Simulation summary

compound, system, method, C-I distance in the transition state (breaking bond) [Å], magnitude of the transition state's imaginary frequency (rigid slab) [cm-1], net Bader charge on the adsorbate in the transition state [e], zero-point correction to the forward barrier [eV]
surface reaction CH3CH2I_ads → C2H5_ads + I_ads on Ru(0001) with 9.8 × 10¹⁴ cm⁻² of preadsorbed CO, 1.02 nm² surface supercell, rev-vdW-DF2, 3.28, 34, 0.38, -0.06